Simulation summary

nickel dioxide (NiO<sub>2</sub>) (#186) | rVV10 | Hill shear modulus 44.96 GPa | Young's modulus (Voigt–Reuss–Hill average) 113.7 GPa | elastic stiffness coefficient c<sub>11</sub> 335.7 GPa | elastic stiffness coefficient c<sub>12</sub> 87.59 GPa | elastic stiffness coefficient c<sub>13</sub> 25.71 GPa